the transition state of the gas-phase protolysis Pt(MeCp)(CH3)3 + HCOOH → Pt(HCOO)(MeCp)(CH3)2 + CH4 (singlet path, step 2 of 2) was studied in ωB97X-D3(BJ), where its H-C internuclear distance for the bond formed in going from reactants to products equals 1.14 Å and its bond order (Mayer) of the H–C bond formed on going from reactants to products equals 0.76.
the transition state of the gas-phase reaction RuCp2 + Si(OH)(NH2)3 → Ru(OSi(NH2)3)Cp + CpH (singlet path; second reactant: a molecular model of a silanol on nitride; surface modeled: silicon nitride) was studied in ωB97X-D3(BJ) (remark: another of the model's groups binds in the highest saddle, which may lie too low), where its H···C separation in the nascent bond equals 1.38 Å and its MBO of the forming H–C bond equals 0.52.
Within ωB97X-D3(BJ), the transition state of the gas-phase protolysis Ru(dmpd)2 + HCOOH → Ru(HCOO)(dmpd) + Hdmpd (singlet path; Hdmpd: 2,4-dimethyl-1,3-pentadiene, dmpd: 2,4-dimethylpentadienyl) is found to have a H···C separation in the nascent bond of 1.46 Å and a MBO of the forming H–C bond of 0.40.
the post-reaction complex of the gas-phase protolysis Ir(CH2CHCH2)(CO)3 + CH3OH → Ir(CH3O)(CO)3 + CH3CHCH2 (singlet) was studied in ωB97X-D3(BJ), where its H-C internuclear distance for the bond formed in going from reactants to products equals 1.10 Å and its bond order (Mayer) of the H–C bond formed on going from reactants to products equals 0.96.
the reactant complex of the gas-phase reaction Hf(MeCp)2(CH3)2 + HOSiH2OSiH2OH → Hf(OSiH2OSiH2OH)(MeCp)2(CH3) + CH4 (singlet; second reactant: a molecular model of a pair of neighbouring silanols; surface modeled: silica) was studied in ωB97X-D3(BJ), where its H-C internuclear distance for the bond formed in going from reactants to products equals 2.43 Å and its bond order (Mayer) of the H–C bond formed on going from reactants to products equals 0.05.
the product complex of the gas-phase protolysis Rh(MeCp)(chd) + HCl → Rh(chd)Cl + MeCpH (singlet; MeCpH: 1-methylcyclopentadiene, chd: 1,3-cyclohexadiene) was studied in ωB97X-D3(BJ), where its H-C internuclear distance for the bond formed in going from reactants to products equals 1.10 Å and its bond order (Mayer) of the H–C bond formed on going from reactants to products equals 0.93.
Within ωB97X-D3(BJ), the transition state of the gas-phase silylation RuCp2 + SiH4 → Ru(SiH3)Cp + CpH (singlet path, step 2 of 2) is found to have a H-C internuclear distance for the bond formed in going from reactants to products of 1.60 Å and a bond order (Mayer) of the H–C bond formed on going from reactants to products of 0.36.
the activated complex in the gas-phase protolytic reaction between Ir(CH2CHCH2)(CO)3 and HCOOH that yields Ir(HCOO)(CO)3 and CH3CHCH2 (singlet path) was studied in ωB97X-D3(BJ), where its H···C separation in the nascent bond equals 1.29 Å and its MBO of the forming H–C bond equals 0.59.
the transition state of the gas-phase silylation Ru(MeCp)2 + SiH4 → Ru(MeCp)(SiH3) + MeCpH (singlet path, step 1 of 2; MeCpH: 1-methylcyclopentadiene) was studied in ωB97X-D3(BJ), where its H-C internuclear distance for the bond formed in going from reactants to products equals 2.87 Å and its bond order (Mayer) of the H–C bond formed on going from reactants to products equals 0.00.
Within ωB97X-D3(BJ), an intermediate of the gas-phase silylation Rh(C2H4)2Cp + SiH4 → Rh(C2H4)2(SiH3) + CpH (singlet, whose only reacting bonds are the old Rh-C and the new Rh-Si) is found to have a H-C internuclear distance for the bond formed in going from reactants to products of 2.49 Å and a bond order (Mayer) of the H–C bond formed on going from reactants to products of 0.00.
Within ωB97X-D3(BJ), the encounter complex in the gas-phase protolytic reaction of Al(CH3)2Cl with N2H4 yielding Al(NH2NH)(CH3)Cl and CH4 (singlet) is found to have a H-C internuclear distance for the bond formed in going from reactants to products of 3.05 Å and a bond order (Mayer) of the H–C bond formed on going from reactants to products of 0.00.
the transition state of the gas-phase protolysis Ru(CH3)Cp(CO)2 + N2H4 → Ru(NH2NH)Cp(CO)2 + CH4 (singlet path) was studied in ωB97X-D3(BJ), where its H···C separation in the nascent bond equals 1.43 Å and its MBO of the forming H–C bond equals 0.43.
Within ωB97X-D3(BJ), the gas-phase reaction HfCpCl3 + Si(OH)2(OSiH3)2 → Hf(OSi(OH)(OSiH3)2)Cl3 + CpH (second reactant: a molecular model of a geminal silanol; surface modeled: silica) is found to have a length of the newly formed H–C bond in the second product of 1.11 Å and a Mayer bond order (MBO) of the newly formed H–C bond in the second product of 0.92.
the activated complex in the gas-phase protolytic reaction between Co(CH2CHCH2)(CO)3 and HCl that yields CoCl(CO)3 and CH3CHCH2 (singlet path) was studied in ωB97X-D3(BJ), where its H···C separation in the nascent bond equals 1.47 Å and its MBO of the forming H–C bond equals 0.37.
the activated complex in the gas-phase protolytic reaction between Al(C2H5)3 and HI that yields Al(C2H5)2I and C2H6 (singlet path) was studied in ωB97X-D3(BJ), where its H···C separation in the nascent bond equals 1.82 Å and its MBO of the forming H–C bond equals 0.11.
the first-order saddle point along the gas-phase silylation pathway from Nb(CH3)3Cl2 + SiH4 to Nb(SiH3)(CH3)2Cl2 + CH4 (singlet path) was studied in ωB97X-D3(BJ), where its H···C separation in the nascent bond equals 1.53 Å and its MBO of the forming H–C bond equals 0.28.
the saddle point for the gas-phase MoO2Br2 + CH4 → Mo(CH3O)(OH)Br2 addition (singlet path) was studied in ωB97X-D3(BJ), where its bond-breaking H···C distance equals 1.70 Å, its Mayer bond order of the breaking H–C bond equals 0.27, its H···O separation in the nascent bond equals 1.05 Å, its MBO of the forming H–O bond equals 0.73, its C···O separation in the nascent bond equals 1.95 Å and its MBO of the forming C–O bond equals 0.47.
the transition state of the gas-phase reaction Hf(CH3)2Cp2 + Si(OH)(NH2)3 → Hf(OSi(NH2)3)(CH3)Cp2 + CH4 (singlet path; second reactant: a molecular model of a silanol on nitride; surface modeled: silicon nitride) was studied in ωB97X-D3(BJ), where its H···C separation in the nascent bond equals 1.51 Å and its MBO of the forming H–C bond equals 0.34.
Within ωB97X-D3(BJ), the encounter complex in the gas-phase protolytic reaction of Ga(CH3)3 with N2H4 yielding Ga(NH2NH)(CH3)2 and CH4 (singlet) is found to have a H-C internuclear distance for the bond formed in going from reactants to products of 2.55 Å and a bond order (Mayer) of the H–C bond formed on going from reactants to products of 0.03.
the activated complex in the gas-phase protolytic reaction between Co(CH2CHCH2)(CO)3 and CH3OH that yields Co(CH3O)(CO)3 and CH3CHCH2 (singlet path) was studied in ωB97X-D3(BJ), where its H···C separation in the nascent bond equals 1.39 Å and its MBO of the forming H–C bond equals 0.54.
the product complex of the gas-phase protolysis Ni(CH2CHCH2)Cp + HI → NiCpI + CH3CHCH2 (singlet) was studied in ωB97X-D3(BJ), where its H-C internuclear distance for the bond formed in going from reactants to products equals 1.10 Å and its bond order (Mayer) of the H–C bond formed on going from reactants to products equals 0.96.
Within ωB97X-D3(BJ), the transition state of the gas-phase protolysis Ru(EtCp)(dmpd) + N2H4 → Ru(NH2NH)(EtCp) + Hdmpd (singlet path; Hdmpd: 2,4-dimethyl-1,3-pentadiene, dmpd: 2,4-dimethylpentadienyl) is found to have a H···C separation in the nascent bond of 1.29 Å and a MBO of the forming H–C bond of 0.67.
the reactant complex of the gas-phase reaction Hf(N(CH3)2)3Cp + Si(NH2)4 → Hf(NHSi(NH2)3)(N(CH3)2)3 + CpH (singlet; second reactant: a molecular model of an amino group; surface modeled: silicon nitride) was studied in ωB97X-D3(BJ), where its H-C internuclear distance for the bond formed in going from reactants to products equals 3.13 Å and its bond order (Mayer) of the H–C bond formed on going from reactants to products equals 0.00.
an intermediate of the gas-phase silylation Rh(CH2CHCH2)(CO)2 + SiH4 → Rh(SiH3)(CO)2 + CH3CHCH2 (singlet, whose only reacting bonds are the old Rh-C and the new Rh-Si) was studied in ωB97X-D3(BJ), where its H-C internuclear distance for the bond formed in going from reactants to products equals 2.65 Å and its bond order (Mayer) of the H–C bond formed on going from reactants to products equals 0.00.